Simulation summary

| compound | symmetry | method | excess volume of the spin-polarised over the non-spin-polarised state [%] | magnetic deformation parameter (Σ_M) [%] |
|---|---|---|---|---|
| MgTi2O4 | R3m | r2SCAN meta-GGA | 0.89 | 0.47 |